Calculated properties

cubic diamond (carbon), As-C pair (As_{C}–C_{i}), charge 0, Cs symmetry, local vibrational mode: the 3rd highest of 4 found about its light atoms | r²SCAN (remark: the defect's name may not fit its relaxed structure; the defect has a further local mode, which wasn't calculated) | angular deviation from ⟨110⟩ of the motion of the carbon atom in the defect 3 degrees